1. CaGa₂N₄Si (I4̄2m, #121), neutral interstitial nitrogen (Nᵢ), 32-atom supercell: HSE06 calculated widest gap near the Fermi level 2.066 eV, calculated gap between filled and empty levels 2.066 eV, net spin moment of the cell 1 μB, largest spin moment on one atom 0.338 μB
2. Ge₇Ti₄Zn (I4̄m2, #119): LDA density of states within about 0.4 eV of the Fermi level 0.401 states/eV per atom
3. (110) AgAuSr surface (Pnma, #62), film thickness 4.0 Å: SG4 (remark: doubtful: it includes the strain energy of another functional's geometry) surface energy 0.85 J/m2
4. rhombohedral Bi₂Se₃, tellurium-on-selenium substitution (TeSe) (6-fold site), on 1 of 21 sublattice sites: rVV10 calculated gap between filled and empty levels 0.162 eV
5. (001) La₂Rh₂Zn surface (C2/c, #15), film thickness 11.5 Å: GGA-PBEsol density of states within about 0.2 eV of the Fermi level 0.649 states/eV per atom
6. ordered GaP₀.₂₅As₀.₃₇₅Sb₀.₃₇₅ (Pm, #6), neutral gallium vacancy (VGa) (site 4 of 8), 32-atom supercell: r²SCAN mean outward shift of the defect site's first shell of neighbours -0.163 Å, largest shift of a host atom 0.515 Å
7. Ag₃GaY₄ (R3̄m, #166), neutral silver vacancy (VAg) (site 1 of 2), 32-atom supercell: HISS density of states within about 0.4 eV of the Fermi level 0.561 states/eV per atom
8. PdGaO2 (R-3m), (11-20) surface, 7.3 Å film: vdW-DF3-opt2 work function 4.77 eV
9. Ag₃AuY₂ (P4mm, #99): PET-OMAD-S (machine-learned potential) formation energy -0.49 eV/atom
10. ordered Sn₀.₂₅Ge₀.₇₅ (R3m, #160), phosphorus-on-germanium substitution (PGe) (next to 4 Ge), 4.76% P substitution: GGA-PBEsol density of states within about 0.4 eV of the Fermi level 0.180 states/eV per atom
11. (101̄1) Mo₄VW₈ surface (R3̄m, #166), film thickness 11.4 Å: GGA-PBEsol work function 4.17 eV
12. Se₄SnZn₂ (I4̄2m, #121), indium-on-tin substitution (InSn), on 1 of 5 sublattice sites: HSE06 (remark: doubtful: the run may have ended in a false, metastable or unconverged electronic or spin state) substitution energy 0.77 eV
13. (001) α-Cu₃O₈V₂ surface, film thickness 18.2 Å: r²SCAN largest spin moment on one atom 0.694 μB
14. Pb₂SSnTe₂ (P3̄m1, #164), nitrogen-on-sulfur substitution (NS), on 1 of 4 sublattice sites: LDA substitution energy 2.83 eV
15. (110) GaMn₂V surface (Fm3̄m, #225), film thickness 6.1 Å: r²SCAN (remark: doubtful) surface energy 1.71 J/m2
16. SrWO4 (C2/c), Sc substituting for Sr, 1 in 4: r²SCAN substitution energy 1.90 eV
17. Al₂BaGa₂O₇ (P6₃/m, #176): GGA-PBEsol volume 12.2 Å³/atom
18. ordered In₀.₂₅Ga₀.₇₅ (P4mm, #99), magnesium-on-indium substitution (MgIn), on 1 of 8 sublattice sites: GGA-PBEsol lattice constant a 4.119 Å, lattice constant c 4.629 Å, mean distance from the doped site to its 12 nearest neighbours 2.962 Å, change in volume per atom -1.000 %
19. Mg2CdZnO4 (P-4m2), neutral Zn vacancy, 32-atom cell: HSE06 calculated widest gap near the Fermi level 1.449 eV, calculated gap between filled and empty levels 1.449 eV, net spin moment of the cell 2 μB, largest spin moment on one atom 0.468 μB
20. Y6PAs5 (C2/m), neutral As vacancy (site 2 of 3), 36-atom cell, from the pure elements: TM (remark: doubtful: it includes the strain energy of another functional's geometry) formation energy 3.39 eV
21. LiLa2AuO2Se2 (P-4m2), Mg substituting for Li, 1 in 4: GGA-PBEsol lattice constant a 4.090 Å, lattice constant c 9.065 Å, mean distance from the doped site to its 8 nearest neighbours 2.799 Å, change in volume per atom 1.846 %
22. (110) CrMoTa₄ surface (P4/mmm, #123), film thickness 4.5 Å: HSE06 work function 4.63 eV
23. InMg₃Pd₃ (R3̄m, #166), iron-on-palladium substitution (FePd), on 1 of 12 sublattice sites: GGA-PBEsol density of states within about 0.4 eV of the Fermi level 0.419 states/eV per atom, spin polarisation near the Fermi level -16.94 %, net spin moment of the cell 1.286 μB, largest spin moment on one atom 1.857 μB
24. (100) MoO₆V₂ surface (P4₂/mnm, #136), film thickness 9.3 Å: MACE-MPA-0 (machine-learned potential) surface energy 0.88 J/m2